Calculated properties

Within HSE06 on r²SCAN geometries, an O atom (bonded to 2 In and 1 Zn at 1.96 to 2.07 Å) in non-crystalline InGaZnO4 formed by cooling at 3 kelvin per picosecond (quenched, defect-free, sample ID 4) (remark: such values missed their lab check; a learned potential made the glass) is found to have a ¹⁷O QCC (C_Q) of 4.55 MHz.